First-principles data

* tetragonal La₂Pd₄BiSb₃ in P4̄m2, neutral Pd-on-Sb antisite (5-fold site), 30-atom supercell, elemental reference states: r2SCAN+D3(BJ)-ATM defect formation enthalpy ΔH_f 2.23 eV
* triclinic Mo₄S₂Se₃Te₃ in P1, neutral Te-on-S antisite (site 2 of 2), 24-atom supercell, elemental reference states: r2SCAN+rVV10+SOC (remark: doubtful: it includes the strain energy of another functional's geometry) defect formation enthalpy ΔH_f 1.33 eV